Compound & Symmetry & Method & Result \\
\hline
TiV₃C₄ & No. 139 & r2SCAN, from the Fermi surface & mean plasma frequency 5.09 eV \\
Y₄Bi₃ & No. 220 & r2SCAN+rVV10 & bulk modulus 64 GPa \\